DFT results

| crystal | symmetry | system | functional | remark | result |
|---|---|---|---|---|---|
| trigonal CuSn4 | P3_121, no. 152 | - | DFT-PBEsol | - | density of states N(E) averaged over approximately E_F ± 0.4 eV 0.466 states/eV per atom |
| monoclinic NbSn3S5Se3 | Cm, no. 8 | - | MS1 | - | density of states N(E) averaged over approximately E_F ± 0.4 eV 0.306 states/eV per atom |
| monoclinic Pd2Pt7AuAg | Cm, no. 8 | - | DFT (r2SCAN) | - | density of states N(E) averaged over approximately E_F ± 0.4 eV 1.231 states/eV per atom |
| La2BiTe | Cmme | +1.5% biaxial strain in the (001) plane | DFT (r2SCAN) | - | density of states N(E) averaged over approximately E_F ± 0.4 eV 0.537 states/eV per atom; energy difference ΔE with respect to the unstrained lattice 4.840 meV per atom; average in-plane stress (tensile positive) 1.405 GPa |
| orthorhombic C2H10N2Te5 | P2_12_12, no. 18 | - | vdW-DF2 | - | density of states N(E) averaged over approximately E_F ± 0.4 eV 0.151 states/eV per atom |
| monoclinic Zr4HfAlN6 | C2/m, no. 12 | - | r2SCAN+SOC | - | density of states N(E) averaged over approximately E_F ± 0.4 eV 0.254 states/eV per atom |
| TiAu4 | Pnma | -0.75% biaxial strain in the (001) plane | SG4 | - | density of states N(E) averaged over approximately E_F ± 0.4 eV 0.450 states/eV per atom |
| monoclinic RhNiSi3Ge | P2/m, no. 10 | - | hybrid DFT (HSE06) | doubtful: the average over energy may be far from the value at the Fermi level itself, and can even change the other way | density of states N(E) averaged over approximately E_F ± 0.4 eV 0.175 states/eV per atom |
| monoclinic Ge5Se7 | C2/m, no. 12 | using the Sn5Se7 cell parameters | HLE17 | doubtful: the average over energy may be far from the value at the Fermi level itself, and can even change the other way | density of states N(E) averaged over approximately E_F ± 0.4 eV 0.330 states/eV per atom |
| trigonal Ti3VC2P2 | P3m1, no. 156 | - | DFT (LDA) | - | density of states N(E) averaged over approximately E_F ± 0.4 eV 0.483 states/eV per atom |
| cubic BaPtGe | P2_13, no. 198 | (001) plane strained biaxially by -3% | DFT-PBEsol | - | density of states N(E) averaged over approximately E_F ± 0.4 eV 0.292 states/eV per atom; energy difference ΔE with respect to the unstrained lattice 12.04 meV per atom; average in-plane stress (tensile positive) -2.450 GPa |
| orthorhombic NbC | Immm, no. 71 | - | rev-vdW-DF2 | - | density of states N(E) averaged over approximately E_F ± 0.4 eV 0.367 states/eV per atom |
| monoclinic In4GaAlN3As3 | Cm, no. 8 | at 5 gigapascals | DFT (r2SCAN) | - | density of states N(E) averaged over approximately E_F ± 0.4 eV 0.137 states/eV per atom |
| orthorhombic Co8InSiAl6 | Fmmm, no. 69 | treated as non-magnetic | mBEEF | - | density of states N(E) averaged over approximately E_F ± 0.4 eV 0.566 states/eV per atom |
| tetragonal TaNbSe | P4mm, no. 99 | ordered P4mm structure with 54% unlike-atom pairs | HSE06+D3(BJ) | - | density of states N(E) averaged over approximately E_F ± 0.4 eV 0.469 states/eV per atom |
| hexagonal Hf5Ge3 | P6_3/mcm, no. 193 | (0001) plane strained biaxially by -1.5% | DFT (r2SCAN) | - | density of states N(E) averaged over approximately E_F ± 0.4 eV 0.467 states/eV per atom; energy difference ΔE with respect to the unstrained lattice 10.30 meV per atom; average in-plane stress (tensile positive) -5.801 GPa |